{"compound": "COS", "space_group": "R3m", "system": "+2% biaxial strain in the (10-10) plane, other dimensions held", "method": "r²SCAN+D3(BJ)", "remark": "doubtful", "hole mass (harmonic mean over directions) [m_e]": 3.706}
{"compound": "Mo3NbSe6Te2", "space_group": "Cm", "method": "MS-PBEl", "density of states within about 0.4 eV of the Fermi level [states/eV per atom]": 0.314}